Simulation summary

formula  case  method  remark  ¹⁷O QCC (C_Q) [MHz]
amorphous In-Ga mixed oxide with a molar In-to-Ga ratio of 2:1  O atom (bonded to 2 In and 2 Ga; to 1 In and 2 Ga without the defect; 3.45 Å from the defect) at interstitial H (charge +1; as a hydroxyl; nearest metals In at 2.6 Å, In at 2.8 Å, In at 2.8 Å, Ga at 3.3 Å and In at 3.6 Å)  HSE06 on r²SCAN geometries  such values missed their lab check; a learned potential made the glass  3.40
amorphous Ga-Zn mixed oxide with a molar Ga-to-Zn ratio of 1:2  O atom (bonded to 2 Ga and 1 Zn; 3.74 Å from the defect) at an O vacancy with one H 2.4 Å away (charge -1; as H on metal; the missing O was bonded to 1 Ga and 3 Zn; the metals nearest to the vacant site are Zn at 1.6 Å, Ga at 1.8 Å, Zn at 2.0 Å, Zn at 2.5 Å and Zn at 3.5 Å)  HSE06 on r²SCAN geometries  such values missed their lab check; a learned potential made the glass; metals trap two of the electrons, and in HSE06 such forms are almost never as stable as charge +1  5.28